Simulation summary

formula; space group; system; method; remark; result
amorphous InGaZnO4 (cooled at 270 K/ps); -; "Ga atom (bonded to 4 O; 3.45 Å from the defect) at an O vacancy (charge 0; the missing O was bonded to 1 In, 1 Ga and 2 Zn; nearest metals In at 1.6 Å, Zn at 1.8 Å, Ga at 2.3 Å, Zn at 2.8 Å and Ga at 3.4 Å)"; r2SCAN meta-GGA; "not checked against measurements; a learned potential made the glass; with the core hole its sign may differ"; "initial-state gallium 1s core-electron binding energy minus its mean value in the film without defects 0.15 eV; ΔEB(Ga 1s, initial state) with respect to the same site in the defect-free cell 0.07 eV"
the (30-34) twin boundary in WC-type WC; -; -; r2SCAN meta-GGA; "not checked against measurements; a lower structure may exist"; "grain boundary energy per unit area 3.455 J m-2; excess volume per unit area 0.28 Å"
amorphous In-Ga oxide (In:Ga = 1:2); -; "O atom (bonded to 3 Ga; 3.90 Å from the defect) at interstitial H (charge +1; as a hydroxyl; nearest metals Ga at 2.5 Å, Ga at 2.5 Å, Ga at 2.7 Å, Ga at 3.3 Å and Ga at 3.5 Å)"; r2SCAN meta-GGA; "not checked against measurements; a learned potential made the glass; without the cell's charged background, about 0.2 eV higher per unit of positive charge; with the core hole its sign may differ"; "initial-state oxygen 1s core-electron binding energy minus its mean value in the film without defects 0.35 eV; ΔEB(O 1s, initial state) with respect to the same site in the defect-free cell 0.11 eV"
CoSi2(110) slab with Co/Si termination and a CH3C adsorbate layer; -; 1.21 nm² surface supercell; r2SCAN+rVV10//rev-vdW-DF2; "not checked against measurements; the surface itself rearranges; may be too high, as it was run without spin"; "average formation energy per adsorbate at a coverage of 8.2 nm⁻², relative to gas-phase CH4 and H2 2.10 eV; average formation energy per adsorbate at a coverage of 9.9 nm⁻², relative to gas-phase CH4 and H2 2.30 eV"
B-Ta2O5; C2/c; Sc on Ta's site; r2SCAN meta-GGA; -; "number of unpaired electrons per defect of charge 0 0.0; number of unpaired electrons per defect of charge -1 1; number of unpaired electrons per defect of charge -2 0.0; local magnetic moment on the Sc atom in charge state -1, within its PAW sphere -0.01 μ_B"
1,2,4-triazole adsorbed on amorphous Al2O3 with 7.2 OH per nm²; -; non-dissociative adsorption, θ = 0.90 nm⁻²; ωB97M-V//r2SCAN+rVV10; "not checked against measurements; one small patch, and a learned potential made the glass; the surface is metastable, as it has a lower form"; E_slab+ads − E_slab − E_ads,free -1.54 eV
non-crystalline SiOₓ of composition x = 1.75 (Si40O70 cell); -; one H2O molecule, at the bottleneck of one simulation cell, within a ring of 11 Si and 9 O, centered 2.03 Å from the nearest atom of the unperturbed glass, shortest contact H···O 1.68 Å; r2SCAN on r2SCAN+rVV10 geometries; "not checked against measurements; the glass is a bond-switching model"; "permeation activation energy EP (maximum along the most favorable pathway through the glass, measured from the free gas) 0.48 eV; diffusion barrier (highest point on the lowest-barrier path through the glass, relative to the lowest-energy site) 0.80 eV"
bimolecular gas-phase abstraction step H + MoCl4 → MoCl3 + HCl; -; -; transition-state theory with Eckart tunneling on CCSD(T)//ωB97X-D3(BJ); "not checked against measurements; overstated, as the saddle lies below the reactants; its basis overbinds saddles with such heavy atoms, so the barrier is probably too low"; "log10(k∞/cm³ molecule⁻¹ s⁻¹) at 100 °C -10.0; log10(k∞/cm³ molecule⁻¹ s⁻¹) at 200 °C -10.1; log10(k∞/cm³ molecule⁻¹ s⁻¹) at 300 °C -10.1; log10(k∞/cm³ molecule⁻¹ s⁻¹) at 400 °C -10.1"
clean GaAs(110) surface; -; "Hf atom (in C6H18HfN3; bonded to 3 N, and to 2 As of the surface) of the adsorbed product of the step Hf(NMe2)4 → Hf(NMe2)3* + NMe2*, coverage = 0.74/nm2"; PBEsol ΔSCF on r2SCAN+rVV10 geometries; "its lab check passed, but had no case like this; its calibration, in a metal, may not carry over; the product may have lower forms; less sure, as electrons probably drifted into a level that the hole pulls down; less sure for a transition metal in a compound"; hafnium 4f7/2 ionisation energy referred to the adsorbate-free surface's vacuum level after calibration against a single measured line 20.51 eV
free-OH-terminated a-SiO2 with 0.7 HCl/nm² adsorbed (rearranged structure); -; surface unit cell of 1.45 nm²; HSE06//r2SCAN+rVV10; "a rebuilt layer, which a real surface needn't reach; one patch of a glass that a learned potential made"; "valence-band maximum (VBM) of the upper half-slab on the absolute vacuum scale -9.38 eV; local LUMO energy in the slab's upper half (vacuum level as zero) -1.99 eV"
a-In2O3; -; "O atom (bonded to 3 In; 3.38 Å from the defect) at interstitial H (charge -1; as a hydroxyl; nearest metals In at 2.6 Å, In at 2.7 Å, In at 3.0 Å, In at 3.1 Å and In at 3.2 Å)"; r2SCAN meta-GGA; "not checked against measurements; a learned potential made the glass; it may ionize in a larger cell; metals trap two of the electrons, and in HSE06 such forms are almost never as stable as charge +1; includes a lasting rearrangement of the glass; without the cell's charged background, about 0.2 eV higher per unit of positive charge; with the core hole its sign may differ"; "initial-state oxygen 1s core-electron binding energy minus its mean value in the film without defects -0.24 eV; ΔEB(O 1s, initial state) with respect to the same site in the defect-free cell -0.35 eV"
gas-phase dissociation GeCl3(dmae)⁻ (rearranged) → GeCl3 + dmae⁻; -; dmae: 2-dimethylaminoethoxo; ωB97M-V//ωB97X-D3(BJ); not checked against measurements; energy of dissociation at 0 K 3.57 eV
CO2 on AlN(0001) terminated by a 3:1 mix of NH2 and NH3 on the top Al atoms; -; coverage 1.00 per nm², reacted: CH2NO2 (with NH2 from the surface, on Al); RPBE-D3//r2SCAN+rVV10; "not checked against measurements; the slab has an unscreened polarization field; other products may be lower"; reactive adsorption energy from the gas (negative if exothermic) -0.60 eV
bcc W(110)/H/bcc W(110) junction with 12.3 H atoms per nm²; -; stacking from bottom to top, close-packed rows parallel; r2SCAN meta-GGA; "an idealized interface; a lower structure may exist"; "average Bader charge of H atoms in the interlayer -0.43 e; minimum H-W internuclear distance 1.82 Å"
C2H6 adsorbate on Ir(211); -; -; rev-vdW-DF2; this method missed its lab check; "chemisorption or physisorption energy (negative if bound) -0.39 eV; ΔEf [CH4(g)/H2(g) reference] 0.32 eV"
bare monoclinic HfO2(001); -; O atom (bonded to C, and to Hf of the surface) of intact adsorbed acetic acid, coverage 0.95 per nm²; PBEsol ΔSCF on r2SCAN+rVV10 geometries; "its lab check passed, but had no case like this; the surface is metastable, as it has a lower form; at best metastable, as a reacted form is lower; a bond of the surface opens"; "oxygen 1s ionisation energy referred to the adsorbate-free surface's vacuum level after calibration against a single measured line 537.35 eV; oxygen 1s core-electron binding energy shift (ΔCEBE) from the same level in the substrate 1.17 eV"
vacancy-compensated Sr-doped Pca2₁ Hf0.5Zr0.5O2, Sr on 3.12% of cation sites and vacancies on 1.56% of O sites; -; Zr16Hf15SrO63 SQS (one configuration), (111) film, in-plane strain 0% biaxial, single domain, long axis labelled 1, polarization axis labelled 3 with its sense taken from the fluorite parent; r2SCAN+rVV10; not checked against measurements; out-of-plane d33,f of a substrate-clamped film -2.61 pm/V
gas-phase ion-pair formation e⁻ + SiH3(NHtBu) → SiH3⁻ + NHtBu⁺ (rearranged) + e⁻; -; -; PBE0-D3(BJ)//ωB97X-D3(BJ); not checked against measurements; reaction threshold energy from thermochemistry at 0 K 7.54 eV
3C-carborundum; -; cadmium replacing carbon (CdC); r2SCAN meta-GGA; -; "Bader charge on Cd for defect charge state q = +4 0.02 e; Bader charge on Cd for defect charge state q = +3 -0.01 e"
one Y atom on free-standing monolayer 1H-MoS2 with a 21.8° tilt boundary of pentagons and heptagons, with Mo-Mo bonds; -; -; RPBE on r2SCAN+rVV10 geometries; the same calculation in r2SCAN+rVV10 missed its lab check; "E_sheet + E_free atom − E_sheet+atom at the most stable site 5.44 eV; energy of the transition state for crossing the sheet, with the free atom as zero -1.11 eV; ΔE_min (ref. adatom on pristine sheet) -3.64 eV; energy change from an adatom on the pristine sheet to the transition state for crossing the sheet 0.68 eV"
Cl at the Σ3 (111)[1-10] symmetric tilt grain boundary in fcc Cu; -; substituting for Cu 2.1 Å from the boundary plane, one solute atom per 0.66 nm²; r2SCAN meta-GGA; this method missed its lab check; segregation energy from substitutional solution in bulk copper (negative when the solute is bound) 0.01 eV
reaction Ti(N(CH3)2)4(g) + 2/3 Si3H8(g) → TiSi2(s) + 4 CH3NCH2(g) + 14/3 H2(g); -; -; ωB97M-V with measured sublimation enthalpies and rev-vdW-DF2's formation energy of the solid; this method missed its lab check; change in enthalpy on reaction, ΔH, at 298 K 3.14 eV
Al3Ta; I4/mmm; Al on Ta's site paired with one Ta vacancy, D022 structure; r2SCAN meta-GGA; not checked against measurements; "saddle-point volume minus initial-state volume for a jump along c 8.7 Å^3; ν* (Vineyard), ∥ c 810 THz; modulus of the saddle-point imaginary phonon frequency for c-axis migration 3.0 THz"
In-Ga-Zn oxide (amorphous, 4:2:3 metal atomic ratio); -; "Ga atom (bonded to 4 O; 2.99 Å from the defect) at an O vacancy holding one H (charge -1; as H on metal; the missing O was bonded to 3 In; nearest metals In at 1.7 Å, In at 2.1 Å, In at 2.3 Å, Ga at 3.0 Å and Zn at 3.1 Å)"; r2SCAN meta-GGA; "not checked against measurements; a learned potential made the glass; it may ionize in a larger cell; metals trap two of the electrons, and in HSE06 such forms are almost never as stable as charge +1; without the cell's charged background, about 0.2 eV higher per unit of positive charge; with the core hole its sign may differ"; "initial-state gallium 1s core-electron binding energy minus its mean value in the film without defects -0.48 eV; ΔEB(Ga 1s, initial state) with respect to the same site in the defect-free cell 0.04 eV"